Calculated properties

crystal & space group & system & method & remark & result \\
\hline
gas-phase reaction B(OMe)3 + NH3 → B(NH2)(OMe)2 + MeOH & - & - & ωB97M(2)//PBE0-D3(BJ) & not checked against measurements; the barrier from the reactants' complex may be much higher & ΔH^‡ at 298 K for one step, referenced to isolated reactants 105.9 kJ/mol \\
zinc blende cadmium sulphide & F$\bar{4}$3m & Cr at an interstitial site & DD-RSH-CAM & a lower state may be missing; this method missed its lab check on levels & zero-phonon line for hole capture in charge state +1 1.72 eV; structural relaxation energy after a defect of charge +1 captures a hole 0.57 eV; avg. phonon energy (h⁺ capture at q = +1) 31 meV; lower limit of the Huang-Rhys parameter for hole capture at q = +1 18.3; classical barrier ΔE$_b$ for non-radiative hole capture in the +1 charge state 0.59 eV; vertical emission energy for radiative hole capture by the +1 state 1.15 eV \\
gas-phase dissociative electron attachment e⁻ + SnCl2(OMe2) → SnCl(OMe2) + Cl⁻ & - & - & B2GP-PLYP-D3(BJ)//ωB97X-D3(BJ) & not checked against measurements & 0 K thermochemical threshold energy 0.59 eV \\
an O vacancy holding two H in amorphous InGaZnO4 of low density (4.75 g/cm³) & - & mean over sites & DD-PBE0 & a learned potential made the glass; not checked against measurements & lowest E$_m$ for one H jump from metal to metal, charge 0 0.69 eV \\
reaction Ru(Cp)* + O* → Ru(cyclo[CCHCHCHCH])* + OH* on Ru(10-11) & - & - & harmonic transition-state theory on r2SCAN+rVV10//rev-vdW-DF2 & the same calculation in rev-vdW-DF2 missed its lab check on barriers & log10 of the forward reaction rate per site in s⁻¹ at unit coverages and 200 °C -3.1; log10 of the forward reaction rate per site in s⁻¹ at unit coverages and 300 °C -0.4; log10 of the forward reaction rate per site in s⁻¹ at unit coverages and 400 °C 1.5; log10 of the site-normalized backward rate constant in s⁻¹ at unit coverages, 300 °C 2.8 \\
Ga-Zn-O in the amorphous phase (Ga:Zn at. ratio 2:1) & - & O atom (bonded to 2 Ga and 1 Zn; 2.64 Å from the defect) at interstitial H (charge +1; as a hydroxyl; nearest metals Ga at 2.4 Å, Zn at 2.5 Å, Ga at 2.7 Å, Ga at 2.8 Å and Zn at 2.8 Å) & r²SCAN & not checked against measurements; a learned potential made the glass; without the cell's charged background, about 0.2 eV higher per unit of positive charge; with the core hole its sign may differ & ΔE$_B$(O 1s, initial state) with respect to the pristine-film O average -0.34 eV; defect-induced initial-state shift in the O 1s binding energy of the same atom 0.18 eV \\
gas-phase reaction Ga(mmp) → Ga + mmp & - & mmp: 1-methoxy-2-methyl-2-propoxo & ωB97M-V//PBE0-D3(BJ) & not checked against measurements & bond dissociation enthalpy (BDE) at 298 K 420.7 kJ/mol; Gibbs energy change on reaction at 298 K and 1 bar 381 kJ/mol; Gibbs energy change on reaction at 500 K and 1 bar 353 kJ/mol; Gibbs energy change on reaction at 700 K and 1 bar 324 kJ/mol \\
tetragonal (P42/nmc) ZrO2 with Y on 3.12% of the cation sites, Ga on 3.12% of the cation sites and compensating vacancies on 1.56% of the O sites & - & stress-free, one quasi-random Zr30YGaO63 cell & LDA & the same calculation in r2SCAN+rVV10 missed its lab check & ⟨ε^S⟩, static relative permittivity 35.9; lowest eigenvalue of the clamped static dielectric tensor 22.0; intermediate principal static dielectric constant at constant strain 42.2; highest principal static k value at fixed strain 43.5 \\
silicon nitride & P6$_3$/m & brittle cleavage on a (10$\bar{1}$0) plane containing an interstitial hydrogen layer, beta-Si$_3$N$_4$ lattice, H sheet density of 4.53 per nm², i.e. 1 per 2D primitive cell, cell with no net charge, parted where the atomic layers are 1.24 Å apart, both halves ending in Si & r²SCAN & on a k-mesh that may miss the band edges & calculated bandgap at a rigid opening displacement of 2.2 Å 0.00 eV \\
platinum & Fm$\bar{3}$m & N–vacancy complex, exposed to N$_2$ gas at 1 bar, equilibrium vacancy population, compound formation suppressed & r²SCAN & not checked against measurements; run without spin, though r2SCAN would give the crystal moments; a site further from the vacancy may bind it more & log₁₀ c$_{eq}$ (dissolved N atoms per host atom, T = 100 °C) -36.8; log₁₀ c$_{eq}$ (dissolved N atoms per host atom, T = 400 °C) -21.9; log₁₀ c$_{eq}$ (dissolved N atoms per host atom, T = 800 °C) -14.9 \\
the aqueous equilibrium [Ce(HO2)(H2O)7]³⁺ + HO2⁻ ⇌ [Ce(HO2)2(H2O)5]²⁺ + 2 H2O & - & ligand, in any protonation state: peroxide & r2SCAN-D4/SMD//B3LYP-D4 with 12 explicit outer waters & the same calculation in ωB97M-V/SMD missed its lab check; the method's mean absolute error on like measurements is 1.9 log units & log₁₀ K$_{bind}$ (25 °C) 12.0 \\
TiN (100), bare & - & reaction Ru(tmm)(CO)3 → Ru(tmm)(CO)2* + CO* (Ru(tmm)(CO)3 = tricarbonyl(trimethylenemethane)ruthenium) at a full inhibitor layer of methanethiol (bound by MeSH → CH3S* + ½ H2; 6.2 per nm²), less one molecule per cell,, 1.78 nm² surface unit cell & r2SCAN+rVV10 & not checked against measurements; other bonds change too & ΔE, separated reactants → adsorbed products 0.76 eV \\